Relaxed structures from a DFT study of interstitial H near the interface of nitrided SiO2 on Si0.75Ge0.25(110) strained to Si

They can include metastable forms and reference structures, such as a clean host or a free molecule. Learned potentials proposed many of the starting structures, and made any amorphous part.

A periodic cell (Ge24H5N8O68Si131, charge -1), relaxed in r2SCAN:
236
Lattice="10.8886 0 0 0 11.5491 0 -0.7137 -0.4219 31.6983" pbc="T T T"
Si 1.344 7.789 0.495
Si 2.522 5.658 0.674
Si 7.76 1.781 0.857
Si 7.962 5.519 0.929
Si 6.688 7.496 0.905
Si 2.819 9.549 0.863
Si 6.552 11.347 0.924
Si 7.96 9.458 1.022
Si 1.241 11.357 0.968
Si 2.34 1.898 1.066
Si 6.515 3.706 1.145
Si 1.071 3.872 1.093
Ge 10.801 7.614 2.604
Si 9.315 1.786 2.706
Si 3.779 5.73 2.737
Si 9.322 5.703 2.827
Si 3.781 1.75 2.93
Si 10.597 3.76 2.944
Ge 5.305 7.544 2.86
Si 3.953 9.506 2.884
Si 9.351 9.518 2.892
Si 5.224 11.435 2.87
Si 10.723 11.423 2.877
Ge 5.097 3.748 2.995
Si 7.953 1.81 4.674
Si 2.498 5.679 4.718
Si 1.134 7.573 4.717
Si 1.145 3.76 4.798
Si 6.625 3.755 4.827
Si 7.986 5.686 4.781
Si 6.606 7.559 4.849
Ge 2.52 9.5 4.796
Ge 7.973 9.508 4.839
Si 1.094 11.413 4.846
Si 6.588 11.463 4.782
Ge 2.47 1.788 4.886
Ge 9.284 1.79 6.684
Si 3.889 5.659 6.656
Si 9.326 5.697 6.712
Si 10.687 7.601 6.688
Ge 3.914 1.816 6.832
Si 5.289 3.765 6.755
Ge 10.703 3.761 6.763
Si 5.238 7.584 6.753
Si 3.902 9.51 6.76
Si 9.318 9.498 6.804
Si 5.284 11.412 6.757
Si 10.664 11.399 6.763
Ge 2.53 5.663 8.638
Si 1.146 7.609 8.638
Si 7.95 1.799 8.68
Si 1.161 3.713 8.727
Si 6.603 3.719 8.686
Ge 7.963 5.673 8.672
Si 6.572 7.61 8.701
Si 2.546 9.489 8.685
Si 7.967 9.503 8.727
Ge 1.156 11.43 8.711
Si 6.616 11.421 8.702
Si 2.528 1.826 8.771
Si 9.313 1.793 10.614
Si -0.18 3.686 10.645
Ge 5.24 3.736 10.642
Si 3.888 5.692 10.599
Si -0.161 7.632 10.616
Si 5.241 7.594 10.636
Si 3.851 9.474 10.645
Si -0.212 -0.12 10.67
Ge 5.233 -0.13 10.677
Si 3.844 1.808 10.706
Ge 9.373 5.667 10.658
Si 9.329 9.511 10.651
Si 7.956 1.79 12.542
Ge 2.497 5.67 12.532
Si 1.177 -0.126 12.577
Si 1.152 3.69 12.577
Si 6.608 3.689 12.59
Ge 7.946 5.664 12.639
Si 1.131 7.63 12.588
Si 6.558 7.598 12.581
Si 2.537 9.514 12.595
Ge 7.975 9.508 12.632
Si 6.592 -0.098 12.662
Si 2.534 1.783 12.659
Ge -0.161 -0.153 14.55
Ge 9.292 1.797 14.515
Si -0.231 3.743 14.466
Si 5.246 3.66 14.488
Ge 3.943 5.646 14.491
Si -0.205 7.593 14.539
Si 5.266 7.641 14.526
Si 3.907 9.555 14.525
Si 3.871 1.76 14.626
Si 9.345 5.668 14.575
Si 9.327 9.491 14.609
Si 5.3 -0.12 14.653
Si 1.112 3.717 16.352
Si 6.543 3.692 16.41
Si 2.515 5.58 16.372
Ge 1.299 7.602 16.404
Si 6.672 7.668 16.411
Si 2.43 1.806 16.521
Ge 7.938 1.788 16.546
Ge 7.916 5.645 16.509
Si 2.598 9.586 16.466
Si 1.111 -0.143 16.569
Si 8.086 9.52 16.608
Si 6.591 -0.199 16.687
Si 3.938 5.639 18.185
Si 5.239 7.562 18.216
Si 5.227 3.716 18.323
Si -0.152 3.779 18.301
Si 9.442 5.705 18.324
Si 0.018 7.498 18.37
Si -0.257 -0.079 18.545
Si 3.743 1.785 18.466
Si 9.35 1.873 18.464
Si 3.812 9.378 18.479
Si 5.075 -0.105 18.584
Si 9.495 9.36 18.561
O 0.976 4.004 19.497
O 6.363 4.026 19.508
O 3.215 5.861 19.643
O 6.018 7.414 19.649
O 2.729 8.918 19.646
H 8.485 1.935 19.674
O 0.73 0.218 19.82
O 9.063 5.926 19.93
O 8.611 8.894 19.855
N 0.656 7.103 19.985
O 5.612 0.408 20.101
N 3.148 1.411 20.114
Si 1.85 8.087 20.764
Si 1.647 1.055 20.854
Si 10.277 6.356 20.969
Si 4.61 1.314 21.067
Si 1.058 3.939 21.129
Si 6.032 4.042 21.118
Si 3.472 5.701 21.243
Si 5.965 7.146 21.244
O 4.931 2.885 21.262
O 0.885 2.365 21.459
N 5.219 5.564 21.525
Si 8.569 8.531 21.46
O 2.524 4.444 21.649
O 1.12 9.256 21.625
N -0.219 4.889 21.804
O 7.451 7.385 21.752
O 7.336 3.533 21.919
N 2.84 7.181 21.9
O 9.848 7.607 21.906
O 5.154 8.326 22.007
O 1.951 0.146 22.135
O 8.423 9.974 22.103
O 4.617 0.741 22.557
O 8.039 0.825 22.612
Si 1.739 10.237 22.753
Si 3.85 8.167 22.945
Si 7.769 2.341 23.021
O 3.161 9.598 23.188
Si 9.989 4.461 23.358
O 9.166 3.067 23.549
Si 7.942 10.712 23.532
O 8.997 5.647 23.839
Si 5.476 0.864 23.944
O 6.401 2.234 23.992
O 0.819 10.355 24.037
O 6.414 11.13 24.078
H 7.771 9.361 24.208
O 0.464 4.451 24.265
O 4.267 7.607 24.408
O 9.223 11.159 24.486
O 6.742 6.774 24.702
O 4.329 0.793 25.13
Si 8.151 6.105 25.144
Si -0.307 10.671 25.128
Si 5.342 7.003 25.461
Si 0.898 5.2 25.619
O 0.753 6.835 25.577
O 4.774 5.574 25.909
O 9.01 7.217 25.94
H 7.866 4.952 26.009
O 0.157 0.384 26.054
O 2.363 4.659 26.066
O -0.327 9.316 26.056
Si -0.413 7.729 26.34
Si 4.115 -0.006 26.511
O 4.909 10.155 26.495
O -0.253 4.772 26.683
Si 3.807 4.717 26.83
O 5.567 7.782 26.881
O 2.601 11.138 26.977
O 4.636 3.333 27.053
Si -0.405 0.818 27.491
O 8.984 0.199 27.618
Si 5.609 9.225 27.595
O 4.755 0.84 27.735
O -0.428 2.402 27.731
O 7.126 9.738 27.826
O -0.246 7.464 27.94
Si -0.19 3.957 28.052
Si 4.852 2.33 28.306
O 3.57 5.352 28.312
Si 1.892 10.784 28.395
Si 8.198 10.692 28.546
O 0.606 0.182 28.606
O 1.491 9.231 28.627
O 1.255 4.207 28.715
O 9.598 4.562 29.077
O 4.812 9.246 29.051
O 6.209 2.334 29.2
Si 0.704 7.906 29.155
O 9.32 9.738 29.22
O 3.641 2.723 29.291
Si 2.318 5.252 29.34
O 1.78 6.756 29.485
O 2.967 11.079 29.592
O 7.437 0.011 29.685
O 8.615 2.397 30.005
Si 7.262 1.545 30.175
Si 4.018 10.02 30.248
Si 9.137 3.856 30.448
H 2.736 0.991 30.744
N -0.108 8.046 30.692
Si 9.664 9.356 30.744
Si 3.434 3.125 30.838
N 2.651 4.67 30.926
O 8.083 4.812 31.218
O 4.998 10.892 31.193
O 3.153 9.068 31.255
N 2.632 1.754 31.41
O -0.498 3.54 31.395
H 5.081 7.111 31.411
O 8.282 8.939 31.449
O 4.882 3.373 31.496
O -0.581 10.673 31.459

A periodic cell (Ge24H5N8O68Si131, charge -1), relaxed in r2SCAN:
236
Lattice="10.8886 0 0 0 11.5491 0 -0.7137 -0.4219 31.6983" pbc="T T T"
Si 1.287 7.79 0.503
Si 7.771 1.717 0.746
Si 2.501 5.674 0.664
Si 7.95 5.484 0.91
Si 6.694 7.478 0.882
Si 2.726 9.551 0.941
Si 6.56 11.295 0.928
Si 2.33 1.899 1.043
Si 7.983 9.432 0.998
Si 1.192 11.375 0.954
Si 6.53 3.645 1.103
Si 1.058 3.87 1.063
Ge 10.771 7.585 2.61
Si 9.272 1.77 2.663
Si 3.777 5.711 2.72
Si 9.297 5.678 2.822
Ge 5.297 7.534 2.838
Si 3.775 1.737 2.908
Si 10.576 3.738 2.916
Si 3.936 9.494 2.91
Si 9.342 9.496 2.887
Si 5.215 11.418 2.865
Si 10.687 11.421 2.866
Ge 5.107 3.724 2.963
Si 7.934 1.8 4.652
Si 2.493 5.658 4.704
Si 1.124 7.55 4.71
Si 1.128 3.743 4.773
Si 6.603 3.739 4.819
Si 7.964 5.668 4.775
Si 6.588 7.545 4.837
Ge 2.5 9.484 4.81
Ge 7.957 9.495 4.829
Si 1.076 11.402 4.83
Si 6.572 11.451 4.779
Ge 2.458 1.774 4.864
Si 3.873 5.645 6.65
Ge 9.268 1.779 6.665
Ge 10.691 3.748 6.746
Si 5.271 3.751 6.748
Si 9.31 5.683 6.703
Si 5.221 7.572 6.744
Si 10.673 7.586 6.681
Ge 3.894 1.803 6.82
Si 3.884 9.499 6.767
Si 9.304 9.485 6.794
Si 5.268 11.401 6.754
Si 10.648 11.388 6.75
Ge 2.514 5.653 8.633
Si 1.129 7.599 8.636
Si 7.937 1.789 8.669
Si 1.145 3.703 8.716
Si 6.588 3.707 8.679
Ge 7.947 5.662 8.664
Si 6.558 7.6 8.693
Si 2.529 9.479 8.69
Si 7.955 9.493 8.723
Ge 1.138 11.421 8.703
Si 6.603 11.412 8.696
Si 2.512 1.816 8.764
Si 9.296 1.787 10.608
Si -0.194 3.679 10.639
Ge 5.226 3.728 10.638
Si 3.874 5.685 10.595
Si -0.177 7.625 10.615
Si 5.228 7.587 10.633
Si 3.837 9.467 10.647
Si -0.228 -0.126 10.666
Ge 5.22 -0.137 10.673
Si 3.827 1.8 10.701
Ge 9.358 5.659 10.651
Si 9.313 9.504 10.652
Si 7.94 1.788 12.539
Ge 2.482 5.666 12.53
Si 1.161 -0.131 12.575
Si 1.137 3.685 12.574
Si 6.59 3.687 12.589
Ge 7.933 5.659 12.635
Si 1.115 7.626 12.588
Si 6.545 7.594 12.58
Si 2.522 9.509 12.598
Ge 7.961 9.505 12.639
Si 6.577 -0.101 12.66
Si 2.52 1.779 12.658
Ge 9.279 1.797 14.51
Si -0.241 3.741 14.469
Si 5.23 3.664 14.492
Ge 3.923 5.65 14.495
Si -0.221 7.593 14.54
Si 5.253 7.64 14.526
Si 3.893 9.553 14.529
Ge -0.176 -0.156 14.551
Si 3.859 1.76 14.627
Si 9.331 5.666 14.573
Si 9.309 9.489 14.626
Si 5.286 -0.121 14.652
Si 1.102 3.722 16.357
Si 6.53 3.693 16.413
Si 2.496 5.591 16.381
Ge 1.272 7.615 16.415
Si 6.653 7.668 16.418
Si 2.424 1.811 16.529
Ge 7.927 1.788 16.542
Ge 7.903 5.647 16.51
Si 2.588 9.588 16.474
Si 1.105 -0.138 16.565
Si 8.07 9.517 16.637
Si 6.58 -0.198 16.685
Si 3.917 5.644 18.194
Si 5.221 7.565 18.224
Si 5.21 3.721 18.322
Si -0.162 3.785 18.304
Si 9.429 5.712 18.323
Si -0.009 7.515 18.384
Si -0.25 -0.068 18.541
Si 3.745 1.788 18.47
Si 9.344 1.877 18.455
Si 3.797 9.385 18.49
Si 5.076 -0.103 18.582
Si 9.476 9.386 18.607
O 0.956 4 19.515
O 6.329 4.007 19.534
H 8.483 1.938 19.669
O 3.193 5.864 19.656
O 6.01 7.422 19.659
O 2.72 8.932 19.669
O 0.736 0.226 19.824
O 9.052 5.94 19.936
N 0.645 7.112 19.994
O 8.621 9.027 19.976
O 5.629 0.411 20.103
N 3.165 1.423 20.132
Si 1.836 8.097 20.777
Si 1.66 1.056 20.854
Si 10.281 6.342 20.965
Si 4.62 1.292 21.082
Si 1.045 3.928 21.145
Si 5.998 4.049 21.134
Si 5.932 7.145 21.25
Si 3.441 5.704 21.255
O 4.956 2.851 21.354
O 0.882 2.352 21.476
N 5.19 5.565 21.536
Si 8.564 8.473 21.511
O 1.097 9.262 21.642
O 2.512 4.435 21.66
N -0.23 4.887 21.815
O 7.426 7.354 21.762
O 7.335 3.587 21.936
N 2.817 7.183 21.916
O 9.844 7.57 21.933
O 5.13 8.327 22.018
O 1.997 0.138 22.12
O 8.394 9.793 22.391
O 8.272 0.939 22.501
O 4.681 0.655 22.557
Si 1.723 10.249 22.765
Si 7.821 2.438 23.01
Si 3.827 8.16 22.971
O 3.123 9.585 23.227
Si 8.124 11.064 23.33
Si 10.008 4.527 23.396
O 9.187 3.118 23.582
Si 5.564 0.712 23.924
O 8.981 5.677 23.879
O 6.606 11.018 23.896
O 6.509 2.082 23.954
O 0.744 10.454 23.99
O 0.488 4.499 24.269
O 4.271 7.62 24.424
O 9.149 10.969 24.554
O 6.767 6.893 24.77
O 4.529 0.54 25.152
Si 8.172 6.194 25.201
Si -0.288 10.679 25.196
Si 5.323 6.997 25.501
Si 0.924 5.244 25.634
O 0.814 6.878 25.55
O 4.784 5.52 25.806
O 9.076 7.323 25.909
O 0.102 0.423 26.064
O 2.371 4.673 26.071
H 7.879 5.064 26.089
O -0.198 9.332 26.09
Si -0.331 7.749 26.37
Si 4.289 -0.153 26.606
O -0.267 4.874 26.668
Si 3.826 4.737 26.819
O 5.267 10.15 26.771
H 7.978 10.435 26.858
O 2.767 10.905 26.942
O 4.644 3.354 27.033
O 5.427 7.678 26.958
Si -0.308 0.911 27.573
O 4.681 0.892 27.75
O -0.226 2.514 27.662
O -0.157 7.427 27.946
Si 5.63 9.009 27.878
O 9.155 0.415 27.985
Si -0.157 4.054 28.046
Si 4.836 2.371 28.307
O 3.614 5.415 28.285
Si 8.163 10.569 28.322
Si 2.003 10.777 28.383
O 0.872 0.34 28.538
O 7.059 9.21 28.519
O 1.264 4.393 28.704
O 1.451 9.288 28.654
O 9.584 4.568 29.062
O 4.548 9.004 29.128
O 9.394 9.756 29.135
O 6.2 2.385 29.174
Si 0.732 7.943 29.191
O 3.618 2.795 29.268
Si 2.379 5.354 29.348
O 7.29 -0.03 29.436
O 1.883 6.866 29.535
O 3.033 11.064 29.614
Si 7.277 1.462 30.013
O 8.603 2.38 29.96
Si 3.956 9.923 30.315
Si 9.123 3.826 30.419
H 2.713 1.014 30.703
N -0.122 8.059 30.696
Si 9.65 9.395 30.662
Si 3.413 3.151 30.825
N 2.662 4.713 30.924
O 8.088 4.79 31.211
O 5.002 10.752 31.218
O 3.039 9.059 31.339
N 2.607 1.771 31.377
O -0.504 3.507 31.361
H 5.073 7.106 31.399
O 8.299 8.98 31.432
O -0.581 10.699 31.414
O 4.86 3.368 31.489

A periodic cell (Ge24H5N8O68Si131, charge -1), relaxed in r2SCAN:
236
Lattice="10.8886 0 0 0 11.5491 0 -0.7137 -0.4219 31.6983" pbc="T T T"
Si 1.372 7.768 0.529
Si 2.539 5.631 0.681
Si 7.781 1.759 0.88
Si 7.968 5.494 0.915
Si 6.692 7.476 0.901
Si 2.815 9.547 0.914
Si 6.555 11.342 0.948
Si 7.962 9.44 1.021
Si 1.234 11.344 1.002
Si 2.338 1.88 1.086
Si 1.074 3.856 1.103
Si 6.527 3.677 1.16
Ge 10.801 7.6 2.617
Si 9.322 1.776 2.731
Si 3.789 5.711 2.748
Si 9.319 5.69 2.826
Si 3.791 1.737 2.941
Ge 5.315 7.526 2.868
Si 3.968 9.494 2.916
Si 9.343 9.503 2.903
Si 5.236 11.422 2.899
Si 10.715 11.409 2.902
Ge 5.11 3.733 3.011
Si 10.6 3.753 2.954
Si 7.957 1.802 4.694
Si 2.503 5.669 4.727
Si 1.134 7.56 4.729
Si 6.629 3.744 4.845
Si 1.148 3.751 4.806
Si 7.989 5.675 4.787
Ge 2.523 9.485 4.816
Si 6.596 11.453 4.807
Ge 2.472 1.777 4.893
Si 6.608 7.545 4.862
Ge 7.974 9.495 4.854
Si 1.098 11.399 4.862
Ge 9.289 1.782 6.699
Si 3.889 5.651 6.668
Si 9.327 5.688 6.719
Si 10.688 7.591 6.699
Ge 3.913 1.807 6.841
Si 5.288 3.757 6.768
Ge 10.706 3.753 6.772
Si 5.239 7.574 6.766
Si 3.903 9.5 6.777
Si 9.32 9.487 6.817
Si 5.284 11.403 6.773
Si 10.665 11.389 6.777
Ge 2.529 5.657 8.649
Si 1.145 7.602 8.649
Si 7.949 1.792 8.692
Si 1.161 3.708 8.735
Si 6.602 3.711 8.698
Ge 7.962 5.665 8.678
Si 6.572 7.602 8.715
Si 2.545 9.481 8.698
Si 7.967 9.496 8.74
Ge 1.155 11.422 8.724
Si 6.616 11.414 8.714
Si 2.526 1.819 8.78
Si 9.31 1.79 10.625
Si 3.886 5.688 10.609
Si -0.165 7.627 10.623
Si -0.216 -0.125 10.681
Ge 5.23 -0.134 10.685
Si 3.84 1.802 10.714
Si -0.183 3.682 10.65
Ge 5.235 3.732 10.651
Ge 9.37 5.662 10.664
Si 5.24 7.59 10.653
Si 3.85 9.468 10.655
Si 9.325 9.506 10.665
Si 7.947 1.791 12.548
Ge 2.494 5.668 12.541
Si 1.173 -0.131 12.586
Si 1.151 3.687 12.579
Si 6.598 3.689 12.599
Ge 7.94 5.661 12.643
Si 1.126 7.627 12.592
Si 6.553 7.596 12.602
Si 2.534 9.508 12.602
Ge 7.968 9.506 12.646
Si 6.588 -0.1 12.668
Si 2.529 1.779 12.666
Ge 9.284 1.799 14.516
Si -0.235 3.742 14.463
Si 5.236 3.662 14.497
Ge 3.934 5.651 14.505
Si -0.216 7.593 14.536
Si 3.904 9.552 14.531
Ge -0.175 -0.153 14.552
Si 3.867 1.758 14.631
Si 9.339 5.665 14.575
Si 5.266 7.639 14.557
Si 9.316 9.489 14.627
Si 5.295 -0.121 14.656
Si 1.112 3.722 16.341
Si 6.536 3.686 16.415
Si 2.499 5.597 16.381
Ge 1.272 7.62 16.406
Si 2.426 1.81 16.525
Ge 7.934 1.783 16.548
Ge 7.916 5.632 16.512
Si 6.672 7.656 16.453
Si 2.575 9.599 16.455
Si 1.097 -0.132 16.565
Si 8.078 9.515 16.633
Si 6.587 -0.202 16.684
Si 3.924 5.646 18.192
Si 5.213 7.578 18.244
Si 5.213 3.724 18.321
Si -0.138 3.769 18.292
Si 9.447 5.692 18.318
Si -0.014 7.511 18.368
Si -0.256 -0.083 18.546
Si 3.742 1.786 18.469
Si 9.355 1.873 18.459
Si 3.793 9.392 18.453
Si 5.074 -0.104 18.572
Si 9.462 9.376 18.609
O 1.02 3.949 19.465
O 6.34 4.036 19.516
O 3.199 5.856 19.649
O 2.744 8.908 19.637
H 8.49 1.949 19.67
O 5.867 7.519 19.744
O 0.742 0.201 19.819
O 9.057 5.928 19.919
N 0.666 7.087 19.949
O 8.567 9.02 19.939
O 5.627 0.395 20.097
N 3.159 1.401 20.125
Si 1.849 8.073 20.736
Si 1.655 1.035 20.857
Si 10.291 6.345 20.946
Si 4.62 1.295 21.061
Si 1.08 3.91 21.102
Si 6.011 4.059 21.122
Si 3.445 5.687 21.249
O 4.973 2.85 21.299
Si 5.892 7.157 21.324
O 0.883 2.34 21.451
N 5.186 5.554 21.543
Si 8.532 8.493 21.503
O 2.55 4.39 21.631
O 1.105 9.257 21.565
O 7.418 7.343 21.723
N -0.172 4.88 21.752
O 9.861 7.634 21.829
O 7.344 3.597 21.918
N 2.798 7.161 21.899
O 1.956 0.124 22.142
O 5.114 8.262 22.215
O 8.288 9.873 22.284
O 4.647 0.691 22.547
O 8.259 0.968 22.575
Si 1.674 10.212 22.735
Si 7.826 2.492 23.037
Si 3.736 8.104 23.056
O 3.054 9.556 23.253
Si 8.04 11.062 23.33
Si 10.071 4.559 23.357
O 9.199 3.171 23.577
O 9.213 5.82 23.72
Si 5.518 0.803 23.914
O 6.475 2.154 23.949
O 0.623 10.346 23.917
O 6.529 11.085 23.928
H 8.568 7.942 24.025
O 0.568 4.448 24.224
O 3.982 7.525 24.544
O 9.029 10.848 24.577
O 6.553 7.32 24.736
Si 8.156 6.687 24.763
O 4.43 0.711 25.125
Si -0.386 10.533 25.14
H 7.604 5.368 25.262
Si 5.218 7.06 25.536
Si 0.942 5.157 25.621
O 0.762 6.783 25.636
O 4.859 5.533 25.909
O 0.035 0.314 25.985
O 2.42 4.635 26.066
O -0.288 9.224 26.085
O 8.991 7.087 26.169
Si -0.432 7.626 26.418
Si 4.168 -0.049 26.53
O 5.008 10.147 26.525
O -0.204 4.648 26.648
Si 3.863 4.7 26.827
O 5.313 7.732 27.04
O 2.641 11.087 26.955
O 4.675 3.303 27.066
Si -0.444 0.746 27.464
O 8.944 0.129 27.623
O 4.761 0.824 27.746
O -0.414 2.322 27.741
Si 5.58 9.175 27.676
O 7.127 9.613 27.901
Si -0.167 3.889 28.041
O -0.182 7.407 28.014
Si 4.872 2.312 28.325
O 3.595 5.312 28.318
Si 1.915 10.736 28.374
O 0.594 0.087 28.531
O 1.568 9.181 28.646
Si 8.187 10.616 28.578
O 1.266 4.175 28.727
O 9.611 4.489 29.061
O 4.801 9.292 29.126
O 6.224 2.292 29.226
Si 0.772 7.87 29.2
O 9.346 9.705 29.245
O 3.654 2.692 29.303
Si 2.346 5.21 29.346
O 1.84 6.721 29.548
O 2.945 11.099 29.594
O 7.426 -0.046 29.706
O 8.635 2.335 30.023
Si 7.275 1.495 30.194
Si 3.992 10.065 30.297
Si 9.149 3.807 30.441
H 2.676 0.972 30.731
N -0.058 8.036 30.728
Si 9.696 9.328 30.766
Si 3.435 3.082 30.852
N 2.669 4.631 30.94
O 8.088 4.765 31.208
O 4.96 10.95 31.243
O 3.138 9.104 31.301
N 2.604 1.725 31.411
O -0.491 3.513 31.404
H 5.068 7.098 31.421
O 4.88 3.303 31.522
O 8.314 8.906 31.475
O -0.569 10.658 31.478

A periodic cell (Ge24H5N8O68Si131, charge -1), relaxed in r2SCAN:
236
Lattice="10.8886 0 0 0 11.5491 0 -0.7137 -0.4219 31.6983" pbc="T T T"
Si 1.31 7.733 0.526
Si 2.468 5.597 0.665
Si 7.74 1.753 0.835
Si 7.965 5.511 0.932
Si 6.67 7.474 0.91
Si 2.8 9.494 0.87
Si 6.513 11.331 0.915
Si 7.926 9.446 1.028
Si 1.241 11.312 0.972
Si 2.349 1.85 1.062
Si 6.516 3.69 1.118
Si 1.028 3.79 1.066
Ge 10.781 7.587 2.626
Si 9.295 1.755 2.696
Si 3.741 5.689 2.73
Si 9.312 5.673 2.838
Si 3.773 1.726 2.936
Si 10.584 3.725 2.942
Ge 5.277 7.504 2.858
Si 3.937 9.475 2.89
Si 9.333 9.498 2.891
Si 5.205 11.407 2.873
Si 10.713 11.399 2.876
Ge 5.091 3.726 2.972
Si 7.939 1.787 4.669
Si 2.483 5.655 4.723
Si 1.123 7.553 4.729
Si 1.13 3.737 4.8
Si 6.611 3.733 4.816
Si 7.976 5.661 4.788
Si 6.59 7.532 4.845
Ge 2.51 9.479 4.803
Ge 7.959 9.485 4.84
Si 1.086 11.395 4.847
Si 6.575 11.44 4.783
Ge 2.462 1.771 4.891
Ge 9.275 1.775 6.681
Si 5.283 3.75 6.75
Si 3.882 5.644 6.658
Si 9.318 5.682 6.718
Si 10.679 7.587 6.697
Ge 3.908 1.802 6.837
Ge 10.694 3.745 6.768
Si 5.233 7.569 6.756
Si 3.897 9.496 6.764
Si 9.309 9.483 6.806
Si 5.279 11.398 6.762
Si 10.656 11.385 6.764
Ge 2.527 5.656 8.642
Si 1.144 7.603 8.644
Si 7.948 1.792 8.682
Si 1.159 3.705 8.73
Si 6.601 3.711 8.681
Ge 7.961 5.665 8.679
Si 6.571 7.602 8.704
Si 2.545 9.482 8.691
Si 7.966 9.497 8.735
Ge 1.153 11.422 8.712
Si 6.614 11.414 8.707
Si 2.526 1.818 8.78
Si 9.315 1.793 10.617
Ge 5.242 3.736 10.639
Si 3.891 5.692 10.601
Si -0.159 7.633 10.623
Si 5.245 7.595 10.643
Si 3.855 9.474 10.649
Si -0.209 -0.119 10.676
Ge 5.237 -0.129 10.686
Si 3.845 1.807 10.715
Si -0.176 3.685 10.651
Ge 9.377 5.666 10.662
Si 9.331 9.512 10.66
Si 7.962 1.799 12.546
Ge 2.504 5.678 12.537
Si 1.185 -0.12 12.582
Si 1.161 3.694 12.582
Si 6.613 3.698 12.585
Ge 7.956 5.67 12.644
Si 1.138 7.639 12.591
Si 6.569 7.606 12.588
Si 2.546 9.521 12.601
Ge 7.983 9.519 12.648
Si 6.599 -0.089 12.673
Si 2.543 1.788 12.676
Ge 9.303 1.81 14.516
Si 5.255 3.674 14.482
Si -0.213 3.751 14.476
Ge 3.953 5.664 14.496
Si -0.198 7.611 14.54
Si 5.282 7.656 14.536
Si 3.922 9.571 14.529
Ge -0.147 -0.136 14.559
Si 3.884 1.773 14.647
Si 9.362 5.679 14.578
Si 9.337 9.509 14.63
Si 5.316 -0.105 14.672
Si 1.14 3.732 16.358
Si 6.558 3.703 16.395
Si 2.518 5.614 16.373
Ge 1.304 7.64 16.403
Si 6.696 7.683 16.42
Ge 7.932 5.655 16.509
Si 2.614 9.617 16.467
Si 1.138 -0.108 16.571
Si 2.474 1.83 16.57
Ge 7.955 1.799 16.55
Si 8.101 9.542 16.64
Si 6.601 -0.181 16.716
Si 3.95 5.671 18.174
Si 5.252 7.597 18.215
Si -0.125 3.803 18.303
Si 5.241 3.752 18.301
Si 9.465 5.729 18.317
Si 0.022 7.537 18.366
Si 3.787 1.813 18.537
Si 9.377 1.898 18.462
Si 3.836 9.417 18.473
Si 5.11 -0.079 18.646
Si -0.204 -0.04 18.557
Si 9.518 9.414 18.601
O 6.404 4.121 19.442
O 1.012 4.008 19.495
O 3.23 5.875 19.636
O 2.766 8.935 19.641
H 8.508 1.96 19.668
O 6.013 7.497 19.664
O 0.794 0.262 19.823
O 9.091 5.972 19.924
N 0.687 7.13 19.965
O 8.656 9.049 19.955
O 5.653 0.389 20.169
N 3.218 1.442 20.192
Si 1.885 8.105 20.75
Si 1.705 1.077 20.889
Si 10.324 6.379 20.947
Si 1.104 3.951 21.126
Si 6.102 4.098 21.054
Si 4.689 1.329 21.175
O 5.052 2.91 21.21
Si 3.503 5.71 21.232
Si 5.967 7.178 21.25
O 0.916 2.384 21.477
N 5.25 5.59 21.502
Si 8.591 8.509 21.497
O 2.574 4.444 21.643
O 1.142 9.275 21.598
O 7.47 7.369 21.735
O 7.481 3.644 21.777
N -0.16 4.93 21.786
N 2.863 7.188 21.889
O 9.883 7.611 21.91
O 5.176 8.335 22.067
O 1.967 0.153 22.169
O 8.379 9.82 22.366
O 8.324 0.956 22.469
O 4.727 0.835 22.667
Si 1.728 10.24 22.761
Si 7.858 2.481 22.907
Si 3.844 8.162 22.971
O 3.113 9.565 23.241
Si 10.047 4.54 23.338
Si 8.043 11.101 23.293
O 9.248 3.135 23.498
O 6.523 2.265 23.766
O 9.014 5.696 23.811
O 6.535 11.074 23.815
O 0.688 10.342 23.96
Si 5.567 0.848 24.199
O 0.503 4.531 24.259
O 4.247 7.584 24.432
O 9.066 10.928 24.545
O 6.745 6.83 24.685
O 4.014 0.442 24.924
Si 8.154 6.142 25.113
Si -0.36 10.627 25.126
Si 5.342 6.996 25.473
H 6.09 1.056 25.605
Si 0.915 5.221 25.648
O 0.756 6.854 25.638
O 4.818 5.551 25.916
O 9.003 7.277 25.887
O 0.057 0.404 25.973
H 7.878 4.987 25.976
O 2.384 4.694 26.067
O -0.302 9.322 26.11
Si 3.935 -0.161 26.396
Si -0.427 7.731 26.377
O 4.949 10.146 26.531
O -0.239 4.739 26.686
Si 3.823 4.722 26.838
O 5.569 7.757 26.897
O 2.486 10.784 26.901
O 4.617 3.324 27.04
Si -0.435 0.783 27.46
O 8.97 0.138 27.614
O 4.33 0.83 27.614
Si 5.606 9.197 27.625
O -0.466 2.363 27.735
O 7.135 9.671 27.868
O -0.344 7.412 27.969
Si -0.176 3.911 28.054
Si 4.707 2.237 28.232
O 3.567 5.359 28.32
Si 1.836 10.647 28.373
O 0.6 0.124 28.529
Si 8.213 10.632 28.565
O 1.289 4.113 28.682
O 1.401 9.132 28.717
O 6.061 2.062 29.108
O 9.661 4.548 29.111
O 4.805 9.195 29.075
Si 0.611 7.808 29.2
O 9.343 9.681 29.228
O 3.586 2.739 29.275
Si 2.312 5.184 29.335
O 1.682 6.649 29.494
O 2.914 10.991 29.56
O 7.493 -0.056 29.733
O 8.426 2.474 29.892
Si 7.184 1.483 30.134
Si 3.982 9.973 30.248
Si 9.098 3.827 30.438
H 2.729 0.96 30.729
N -0.18 7.961 30.74
Si 3.437 3.09 30.834
Si 9.64 9.31 30.765
N 2.631 4.622 30.934
O 8.122 4.843 31.235
O 4.951 10.869 31.188
O 3.139 9.014 31.268
N 2.671 1.703 31.423
O -0.595 3.336 31.396
O 4.905 3.354 31.45
H 5.071 7.079 31.411
O 8.235 8.939 31.445
O -0.582 10.621 31.465
